Computed values

Crystal & Case & Method & Remark & Adsorption energy (negative if bound) [eV] \\
\hline
MoCl$_5$(ads) on H-precovered Mo(321) with an H areal density of 10.8 × 10^14 cm⁻² & periodic surface cell of 1.11 square nanometres & rev-vdW-DF2 & this method missed its lab check on clean surfaces; the layer rearranges into a higher form than its reference, and a lower one may exist; it may split as it lands & -4.94 \\
CF3 adsorbed on α-cristobalite SiO2(101) with 4.9 single silanols per nm² & coverage 0.61 per nm², intact & r2SCAN+rVV10 & this method missed its lab check; at best metastable, as a reacted form is lower in r2SCAN+rVV10 & -0.28 \\